DFT results

crystal & space group & case & measured & method & ionization potential [eV] \\
\hline
vacancy-ordered double perovskite Cs2SnCl6 & Fm-3m & (110) surface, 7.3 Å film & - & PBEsol+D3(BJ) & 6.89 \\
Pb$_3$Sn$_2$S$_4$Se (11$\bar{2}$0) & R3m & d$_{slab}$ = 8.5 Å & - & r2SCAN & 4.63 \\
SnGe$_2$STe$_2$ (010) & Cm & d$_{slab}$ = 6.3 Å & - & PBE0@PBE & 5.30 \\
AlBN$_2$ (11$\bar{2}$0) & P3m1 & d$_{slab}$ = 5.7 Å & - & PBE & 5.06 \\
hexagonal Na$_3$Bi (0001) & P6$_3$/mmc & d$_{slab}$ = 19.3 Å & - & HSE06 & 3.14 \\
ordered In$_{0.2}$Ga$_{0.4}$Al$_{0.4}$Sb (11$\bar{2}$0) & R3m & d$_{slab}$ = 8.9 Å & - & PBE+D3 & 4.55 \\
Ag4WO4 & I4/mmm & (001) surface, 4.8 Å film & - & LDA & 5.46 \\
yttrium nitride (YN) & - & film with its surfaces parallel to the (001) planes, thickness: approx. 15 Å & - & PBE0@PBE & 4.30 \\
sodium chloride (NaCl) & - & (110) facet, d$_{slab}$ = 7.9 Å & NaCl (Fm-3m): ionisation energy 9 eV & PBE+D3 & 6.30 \\
GaAlAsSb & P3m1 & (11-20) surface, 8.5 Å film & - & HSE06 & 5.46 \\
Al5P3As2 & R3m & (11-20) surface, 3.9 Å film & - & PBE & 6.08 \\
ordered In$_{0.5}$Ga$_{0.5}$Sb (11$\bar{2}$0) & P3m1 & d$_{slab}$ = 8.9 Å & - & RPBE & 4.66 \\
chalcopyrite CuGaSe$_2$ (110) & - & d$_{slab}$ = 7.8 Å & - & PBE+D3(BJ) & 5.06 \\
MoSSe & P-3m1 & sheet, 4 layers & - & LDA & 4.71 \\
K5Cl3Br2 & C2/m & (100) surface, 19.9 Å film & - & PBE & 6.29 \\
ordered MgSn$_{0.5}$Si$_{0.5}$N$_2$ (100) & I$\bar{4}$ & d$_{slab}$ = 11.8 Å & - & PBE+D3 & 5.33 \\